Calculations on Sr3N2 (C2/m) with DFT-HSE06 yield a mean nearest-neighbour (NN) distance of nitrogen for a coordination number of 4 of 2.599 Å.

With DFT-r2SCAN, we obtain for Al$_{4}$GaPN$_{4}$ (P1) a mean nearest-neighbour (NN) distance of nitrogen for a coordination number of 4 of 1.936 Å.